At the r2SCAN level, AlYBa2O5 (No. 14) shows a shear modulus of 51.2 GPa, a Young modulus of 128 GPa, a Poisson's ratio ν of 0.25, a ρ of 5.40 g cm⁻³, an incompressibility K of 78.2 GPa and a universal anisotropy index A^U of 0.73.